First-principles data

According to LAK on r2SCAN geometries, an In atom (neighbours O at 2.13, 2.14 and 2.32 Å; nearest metal Zn at 2.88 Å; 2.36 Å from the defect) with the most spin in its sphere at an O vacancy holding one H (charge 0; as H on metal; the missing O was bonded to 3 In and 1 Zn; nearest metals Zn at 1.8 Å, In at 2.2 Å, In at 2.4 Å, In at 2.4 Å and Ga at 3.7 Å) in amorphous InGaZnO4 (remark: not checked against measurements; a learned potential made the glass; it may ionize in a larger cell; the isotropic part lacks core polarization; this form is never the stable one in HSE06) has an a_iso(¹¹⁵In) of 6752 MHz, a principal hyperfine parameter A_ii of ¹¹⁵In (smallest in magnitude) of 6684 MHz, a ¹¹⁵In hyperfine interaction along the principal axis of second-strongest coupling of 6686 MHz and a principal value of A(¹¹⁵In) with the largest magnitude of 6886 MHz.